Calculated properties

With HSE06 + transition-state theory with r²SCAN prefactors, we obtain for interstitial H in amorphous InGaZnO$_{4}$ (cooling rate of 270 × 10¹² K/s) (168-atom supercell, sample 1) (remark: a learned potential made the glass; the activation energy is too high, to judge by measurements) a log10 of the defect diffusion coefficient in cm²/s for charge state +1 at 100 °C of -19.1, a log10 of the defect diffusion coefficient in cm²/s for charge state +1 at 200 °C of -15.2, a log10 of the defect diffusion coefficient in cm²/s for charge state +1 at 300 °C of -12.7 and a log10 of the defect diffusion coefficient in cm²/s for charge state +1 at 400 °C of -10.9. Calculations on the reaction MoO2Cl2 → MoO2Cl* + Cl* at a full inhibitor layer of acetylacetone (enol) (bound by Hacac → C5H7O2* + ½ H2; 2.4 per nm²) on bare platinum(111) (10 Pa gas pressure, 1.67 nm² cell) with transition-state theory on rev-vdW-DF2//r²SCAN+rVV10 (remark: not checked against measurements; a higher saddle may lie on the way; an unconfirmed saddle; the inhibitors move aside, over an unknown barrier; with estimated vibrations) yield an Arrhenius activation energy referenced to the adsorbed state at 400 °C of 0.53 eV, a log k (base 10, k in s⁻¹) for the surface reaction from the adsorbed state at 400 °C of 9.2, a log10 of the reverse rate constant in s⁻¹ at 400 °C of 9.2 and a log10 of the site-normalized forward reaction rate in s⁻¹ at 400 °C, treating the reaction as irreversible of 0.0.